First-principles data

We ran r2SCAN on InAlSe2 in C2/c, #15 and found that its transverse acoustic velocity v_T in polycrystalline form is 1.582 km/s and its Debye temperature Θ_D from the average sound velocity is 173.8 K.
We ran r2SCAN on YAuC2 in Amm2, #38 and found that its E_f is 0.1 eV per atom.
We ran r2SCAN on AgGaSn in Fmmm, #69 and found that its volume per atom is 21 Å^3/atom.
When Ca2YS3 in P-3m1, #164 is calculated with optB88-vdW (remark: without LO-TO splitting), the highest-frequency Γ mode without LO–TO splitting is 306 cm-1.